| formula | space group | system | functional | remark | surface energy [J/m2] | lab value |
|---|---|---|---|---|---|---|
| α-tantalum hemicarbide | - | (11-20) slab, 4.6 Å film | PBE | doubtful: it includes the strain energy of another functional's geometry | 3.5 | - |
| CoNiGeSi | Pmm2 | (110) slab, 4.4 Å film | LDA | doubtful: it includes the strain energy of another functional's geometry | 1.4 | - |
| Ni-Cu compound Ni<sub>2</sub>Cu<sub>5</sub> | C2/m | (100) slab, 7.9 Å film | PBE | - | 1.9 | - |
| W-Ta compound W<sub>2</sub>Ta | P-3m1 | (10-10) slab, 7.9 Å film | PBE | - | 3.4 | - |
| Al<sub>2</sub>NP | P3m1 | (11-20) slab, 8.6 Å film | PET-OMAD-S (machine-learned potential) | - | 0.4 | - |
| BaHfS<sub>3</sub> (barium hafnium sulfide) | P3m1 | (11-20) slab, 8.9 Å film | PBE | doubtful: it includes the strain energy of another functional's geometry | 0.0 | - |
| MoReS<sub>2</sub>Te<sub>2</sub> | Imm2 | (110) slab, 15.0 Å film | PET-OMAD-S (machine-learned potential) | - | 0.6 | - |
| rocksalt niobium carbide | - | (001) slab, 17.8 Å film | SevenNet-0 (machine-learned potential) | - | 1.5 | NbC (Fm-3m): mean surface energy 2.35 J/m² |
| CsCl-type VMn | - | (110) slab, 9.9 Å film | PBE | doubtful: it includes the strain energy of another functional's geometry | 3.3 | - |
| alpha-cristobalite silica | P4<sub>3</sub>2<sub>1</sub>2 | (100) slab, 7.6 Å film | r2SCAN+D3(BJ) | doubtful: it includes the strain energy of another functional's geometry | 0.6 | SiO2 (amorphous): mean surface energy 0.259 J/m² (296 K, heat of solution) |
| chalcopyrite ZnGeP2 | I-42d | (110) surface, 9.7 Å film | optB86b-vdW | doubtful: it includes the strain energy of another functional's geometry | 1.0 | - |
| VBGe2 | P3m1 | (11-20) surface, 7.2 Å film | LDA | doubtful: it includes the strain energy of another functional's geometry | 0.5 | - |
| W<sub>2</sub>MoGeSi<sub>5</sub> | Cm | (010) slab, 6.8 Å film | r2SCAN | doubtful: it includes the strain energy of another functional's geometry | 2.3 | - |
| LiBO2 | P21/c | (010) surface, 10.9 Å film | r2SCAN | - | 0.7 | - |
| MoN (molybdenum mononitride) | P6<sub>3</sub>/mmc | (10-10) slab, 9.8 Å film | BLYP | doubtful: it includes the strain energy of another functional's geometry | 1.5 | - |
| ilmenite magnesium metastannate | - | (0001) slab, 9.3 Å film | SevenNet-l3i5 (machine-learned potential) | - | 0.8 | - |
| tungsten molybdenum nitride WMoN<sub>2</sub> | P3m1 | (11-20) slab, 4.3 Å film | PET-OMat-S (machine-learned potential) | - | 1.3 | - |
| yttrium scandium nitride YSc<sub>4</sub>N<sub>5</sub> | C2/m | (100) slab, 18.8 Å film | PBE | - | 2.8 | - |
| K<sub>4</sub>HfCS<sub>6</sub> | Imm2 | (010) slab, 17.0 Å film | optB86b-vdW | doubtful: it includes the strain energy of another functional's geometry | 0.3 | - |
| 4H-silver | - | (0001) slab, 16.3 Å film | EAM (force field) | - | 0.6 | Ag (Fm-3m): mean surface energy 1.14 J/m² |
| Cd<sub>4</sub>SeTe<sub>3</sub> | R3m | (11-20) slab, 6.9 Å film | PET-MAD-S 1.6 (machine-learned potential) | - | 0.3 | - |
| Ge<sub>5</sub>C | P3m1 | (11-20) slab, 3.8 Å film | PBEsol | - | 0.6 | - |
| Mn-Co-Ni compound MnCoNi<sub>2</sub> | Pmmm | (110) slab, 6.2 Å film | PET-OMat-S (machine-learned potential) | - | 2.0 | - |
| gallium aluminum arsenide GaAl<sub>2</sub>As<sub>3</sub> | Imm2 | (100) slab, 12.1 Å film | PBEsol | - | 0.8 | - |
| indium scandium nitride InSc<sub>2</sub>N<sub>3</sub> | Immm | (010) slab, 9.1 Å film | LDA | doubtful: it includes the strain energy of another functional's geometry | 1.3 | - |
| TiTaCN | R3m | (11-20) slab, 7.7 Å film | r2SCAN | doubtful: it includes the strain energy of another functional's geometry | 3.2 | - |
| β-Li2SO4 | P21/c | (001) surface, 8.0 Å film | LDA | doubtful: it includes the strain energy of another functional's geometry | 0.3 | - |
| Cu-Ni compound Cu<sub>3</sub>Ni | Pm-3m | (111) slab, 8.2 Å film | PBE | - | 1.9 | - |
| lead titanium tin oxide Pb<sub>2</sub>TiSnO<sub>6</sub> | Amm2 | (010) slab, 8.0 Å film | PBE | - | 0.5 | - |
| Al-W compound AlW<sub>2</sub> | Fmmm | (001) slab, 6.5 Å film | EAM (force field) | - | 2.9 | - |
| magnesium zinc oxide MgZnO<sub>2</sub> | Cm | (010) slab, 4.9 Å film | PET-OMat-S (machine-learned potential) | - | 1.2 | - |
| MoP<sub>2</sub> (molybdenum diphosphide) | Cmc2<sub>1</sub> | (010) slab, 16.8 Å film | PBE | - | 1.3 | - |